First-principles data

Q: What does DFT-PBEsol give for TiNa4P2O9 [Cmme, no. 67] (+2% uniaxial strain along [001], other dimensions held)?
A: The lowest zone-center optical phonon frequency (negative if imaginary) is -107.0 cm^-1.

Task: estimate the PET-OMat-S (machine-learned potential) result for TiO2 [Fm-3m] (on the lattice of ZrO2).
Answer: lowest zone-center optical phonon frequency (negative if imaginary) -255.3 cm^-1

Task: estimate the MACE-MPA-0+D3(BJ) (machine-learned potential) result for HfSSe [P3m1] (-2.4% biaxial strain in the (0001) plane).
Answer: lowest zone-center optical phonon frequency (negative if imaginary) 133.7 cm^-1

Task: estimate the DFT-PBEsol result for Al2In4P3Sb3 [Cm, no. 8].
Answer: lowest zone-center optical phonon frequency (negative if imaginary) 28.09 cm^-1

Task: estimate the PET-OMat-S (machine-learned potential) result for InFe2Co4Ge [P4/nmm, no. 129].
Answer: lowest zone-center optical phonon frequency (negative if imaginary) 84.66 cm^-1

Q: What does DFT-PBEsol give for α-Ga?
A: The lowest zone-center optical phonon frequency (negative if imaginary) is 74.08 cm^-1.

Task: estimate the PBE+D3(BJ) result for Sn2S3Se [P3m1] (at 1 GPa).
Answer: lowest zone-center optical phonon frequency (negative if imaginary) 33.69 cm^-1

Q: What does PW91 give for ordered In0.25Ga0.25Al0.5P [P3m1, no. 156]?
A: The lowest zone-center optical phonon frequency (negative if imaginary) is 56.21 cm^-1.

Task: estimate the DFT-r2SCAN result for InBNSb [P3m1, no. 156] (+2.4% biaxial strain in the (0001) plane, other dimensions held).
Answer: lowest zone-center optical phonon frequency (negative if imaginary) 64.84 cm^-1

Q: What does DFT-PBEsol give for Ba2PCl [R-3m, no. 166] (+1.6% uniaxial strain along [11-20])?
A: The lowest zone-center optical phonon frequency (negative if imaginary) is 73.39 cm^-1.

Task: estimate the PET-OMat-S+D3(BJ) (machine-learned potential) result for AlB3N2P2 [Imm2, no. 44].
Answer: lowest zone-center optical phonon frequency (negative if imaginary) 32.87 cm^-1

Q: What does PET-OMat-S (machine-learned potential) give for ordered W0.5Mo0.5N [P63/mmc, no. 194]?
A: The lowest zone-center optical phonon frequency (negative if imaginary) is 96.81 cm^-1.

Task: estimate the optB88-vdW result for alpha-cristobalite SiO2.
Answer: lowest zone-center optical phonon frequency (negative if imaginary) 77.60 cm^-1

Q: What does PBE+rVV10L give for cubic perovskite PbSnO3 [Pm-3m]?
A: The lowest zone-center optical phonon frequency (negative if imaginary) is -108.3 cm^-1.

Task: estimate the SevenNet-0 (machine-learned potential) result for hexagonal Na3Bi [P63/mmc].
Answer: lowest zone-center optical phonon frequency (negative if imaginary) 28.17 cm^-1

Q: What does DFT-PBE give for L1₀-ordered AgAu (-1.5% uniaxial strain along [100])?
A: The lowest zone-center optical phonon frequency (negative if imaginary) is 85.75 cm^-1.

Q: What does PET-OMAD-S (machine-learned potential) give for Bi2LaBaSb2 [Cm, no. 8]?
A: The lowest zone-center optical phonon frequency (negative if imaginary) is 40.26 cm^-1.

Task: estimate the DFT-PBE result for ordered Ge0.75Sn0.25 [P3m1, no. 156].
Answer: lowest zone-center optical phonon frequency (negative if imaginary) 43.15 cm^-1

Q: What does PET-OMat-S (machine-learned potential) give for Ti2TaN3 [R32, no. 155]?
A: The lowest zone-center optical phonon frequency (negative if imaginary) is 229.8 cm^-1.

Task: estimate the CHGNet 0.3.0 (machine-learned potential) result for ordered Cd0.25Mg0.75O [Pm, no. 6].
Answer: lowest zone-center optical phonon frequency (negative if imaginary) 80.57 cm^-1

Task: estimate the PET-OMat-S (machine-learned potential) result for Ni3Pd3GeSi2 [P-6, no. 174].
Answer: lowest zone-center optical phonon frequency (negative if imaginary) 104.6 cm^-1

Q: What does DFT-PBEsol give for WZrN2 [P-3m1, no. 164]?
A: The lowest zone-center optical phonon frequency (negative if imaginary) is 161.4 cm^-1.

Q: What does MACE-MPA-0 (machine-learned potential) give for TiAu3Al8 [C222]?
A: The lowest zone-center optical phonon frequency (negative if imaginary) is -47.87 cm^-1.

Task: estimate the PBE+D3(BJ) result for alpha-HgS (-0.75% biaxial strain in the (10-10) plane).
Answer: lowest zone-center optical phonon frequency (negative if imaginary) 34.63 cm^-1

Q: What does Stillinger-Weber (force field) give for ordered HgS0.8Se0.2 [I-4m2, no. 119]?
A: The lowest zone-center optical phonon frequency (negative if imaginary) is 40.18 cm^-1.

Task: estimate the DFT-PBEsol result for YAlSi2O7 [C2].
Answer: lowest zone-center optical phonon frequency (negative if imaginary) 109.7 cm^-1

Q: What does MACE-MPA-0 (machine-learned potential) give for Zn2MgCd3O6 [P31m, no. 157] (-0.5% uniaxial strain along [11-20])?
A: The lowest zone-center optical phonon frequency (negative if imaginary) is 71.02 cm^-1.

Task: estimate the DFT-r2SCAN result for B2 CoSi (+3.6% biaxial strain in the (111) plane).
Answer: lowest zone-center optical phonon frequency (negative if imaginary) 211.1 cm^-1

Task: estimate the MACE-MPA-0 (machine-learned potential) result for PbCuCoFe [F-43m, no. 216].
Answer: lowest zone-center optical phonon frequency (negative if imaginary) 94.87 cm^-1

Task: estimate the MACE-MPA-0 (machine-learned potential) result for HfWCTi [R3m].
Answer: lowest zone-center optical phonon frequency (negative if imaginary) 92.73 cm^-1

Q: What does PBE+D3(BJ) give for Se [P3121] (+1.5% biaxial strain in the (0001) plane)?
A: The lowest zone-center optical phonon frequency (negative if imaginary) is 121.8 cm^-1.

Task: estimate the MACE-MPA-0 (machine-learned potential) result for delta-WN [P-6m2, no. 187] (+1.5% uniaxial strain along [11-20]).
Answer: lowest zone-center optical phonon frequency (negative if imaginary) 458.8 cm^-1